Simulation summary

| formula | space group | method | mean Bader atomic volume of cobalt [Å³] | mean Bader atomic volume of rhodium [Å³] |
|---|---|---|---|---|
| CoRh2 | P4/nmm | r2SCAN | 10.6 | 14.1 |